Computed values

| formula | symmetry | case | theory | result |
|---|---|---|---|---|
| CoNiSi4 | P4/mmm | at 300 K | r2SCAN | median free path of the heat carriers 35 nm; median heat-carrier speed 4.1 km/s; median τ of heat-carrying phonons 8.4 ps |
| BaAg2SiSe4 | I222, No. 23 | - | HSE06 with spin–orbit coupling | Seebeck coefficient at zero doping and T = 600 K -239 uV/K; Seebeck coefficient at zero doping and T = 900 K -147 uV/K |